Relaxed structures from a DFT study of Ba on Hf's site next to Ti on Hf's site in HfO2 (P21/c)

They can include metastable forms, forms that only their symmetry keeps from distorting, and reference structures, such as a clean host or a free molecule. Many lattices were held, and may come from another functional. Learned potentials proposed many of the starting structures, and made any amorphous part.

A supercell with the defect (1 Ba, 46 Hf, 96 O and 1 Ti atoms, charge -3, net moment 1 μB), relaxed in HSE06:
144
Lattice="-4.2489 10.3633 -5.2169 4.2489 10.3633 5.2169 11.0918 -5.1816 -5.2374" pbc="T T T"
Ti 7.789 5.28 -8.768
O 6.114 6.504 -7.926
O 6.64 3.814 -7.714
O 6.683 9.025 -7.746
O 8.472 0.899 -7.06
O 3.345 6.022 -7.006
O 8.541 6.064 -7.018
O 8.397 11.256 -6.932
Hf 5.097 4.98 -6.776
Hf 5.094 10.133 -6.774
Hf 7.312 7.534 -6.351
Hf 7.29 2.367 -6.318
Hf 2.197 7.553 -6.289
O 3.942 3.426 -6.067
O 9.045 8.621 -6.089
O 8.921 -1.619 -6.012
O 9.006 3.443 -6.028
O -1.18 8.637 -6.015
O 3.922 8.629 -6.029
O 10.47 -3.736 -5.663
O 5.744 1.247 -5.353
O 10.829 1.29 -5.362
O 0.829 11.426 -5.408
O 0.644 6.404 -5.33
O 5.737 6.432 -5.337
O 10.836 6.46 -5.285
O 5.733 11.615 -5.332
O 10.845 11.656 -5.34
O 6.229 3.933 -5.131
O 1.137 9.015 -5.076
O 6.231 9.106 -5.134
O -2.79 11.914 -4.519
O 8.039 1.714 -4.424
O 2.945 6.912 -4.41
O 8.019 6.92 -4.432
O 2.962 12.095 -4.406
O 8.026 12.137 -4.382
Hf 9.818 -2.433 -4.188
Hf 4.667 2.807 -4.157
Hf 9.751 2.809 -4.158
Hf 9.756 7.989 -4.155
Hf 9.781 13.219 -4.162
Hf -0.444 7.972 -4.117
Hf 4.686 7.97 -4.149
Hf 4.651 13.177 -4.135
Ba -0.683 12.946 -4.01
Hf 6.893 0.197 -3.694
Hf 11.96 0.263 -3.691
Hf 1.774 5.392 -3.698
Hf 6.861 5.393 -3.705
Hf 11.952 5.415 -3.703
Hf 1.839 10.537 -3.676
Hf 6.884 10.591 -3.719
Hf 11.967 10.592 -3.712
Hf 6.871 15.776 -3.695
O 3.525 4.366 -3.502
O 8.608 -0.89 -3.418
O 8.583 4.323 -3.437
O -1.553 9.48 -3.381
O 3.538 9.48 -3.418
O 8.6 9.52 -3.45
O 3.475 14.685 -3.422
O 8.586 14.703 -3.431
O 5.32 1.324 -2.76
O 10.38 1.358 -2.726
O 0.18 6.483 -2.729
O 5.309 6.511 -2.722
O 10.357 6.534 -2.73
O 5.347 11.706 -2.741
O 10.4 11.698 -2.742
O 5.304 16.885 -2.727
O 5.791 3.821 -2.554
O 5.797 -1.35 -2.497
O 0.603 3.853 -2.543
O 10.877 3.856 -2.519
O 0.734 8.945 -2.491
O 5.825 9.01 -2.516
O 10.876 9.033 -2.49
O 0.424 11.459 -2.465
O 5.78 14.216 -2.502
O 0.771 14.317 -2.326
O 2.517 0.843 -1.809
O 7.637 0.857 -1.826
O 7.598 6.029 -1.814
O 12.614 6.028 -1.837
O 2.501 6.062 -1.815
O 7.602 11.201 -1.798
O 2.684 11.31 -1.815
O 2.529 16.465 -1.818
Hf 4.243 -0.246 -1.542
Hf 4.203 4.902 -1.524
Hf -0.917 4.974 -1.524
Hf 9.325 4.972 -1.54
Hf -0.854 10.119 -1.499
Hf 4.274 10.148 -1.526
Hf 9.321 10.14 -1.536
Hf 4.206 15.349 -1.544
Hf -0.912 15.387 -1.512
Hf 1.23 2.332 -1.165
Hf 6.442 2.374 -1.084
Hf 11.521 2.402 -1.071
O 2.915 3.471 -1.069
Hf 1.346 7.545 -1.081
Hf 6.416 7.524 -1.08
Hf 11.539 7.575 -1.08
Hf 1.36 12.736 -1.054
Hf 6.456 12.747 -1.098
Hf 1.323 17.967 -1.08
O 8.203 3.428 -0.832
O 13.229 3.487 -0.813
O 8.15 8.61 -0.835
O 3.063 8.659 -0.811
O 3.073 13.846 -0.786
O 9.962 6.437 -0.12
O 4.816 6.454 -0.098
O 4.918 11.618 -0.131
O 5.473 3.998 -0.013
O 0.218 3.978 0.086
O 10.46 3.951 0.115
O 0.223 9.126 0.114
O 5.375 9.103 0.108
O 10.425 9.108 0.115
O 5.385 14.278 0.105
O 0.2 19.508 0.08
O 0.216 14.298 0.172
O 7.162 6.878 0.787
O 12.249 6.937 0.812
O 2 7.024 0.842
O 2.081 12.085 0.811
O 7.199 12.095 0.798
O 2.061 17.27 0.798
Hf 3.777 8.009 1.089
Hf 8.879 7.963 1.063
Hf 3.796 13.191 1.068
Hf 5.951 5.356 1.528
Hf 6.03 10.576 1.511
O 2.623 4.682 1.837
O 2.6 9.534 1.792
O 7.74 9.48 1.775
O 2.571 14.663 1.807
O 4.474 11.688 2.413
O 4.451 6.58 2.524
O 4.922 9.061 2.703
Hf 3.312 10.171 3.69
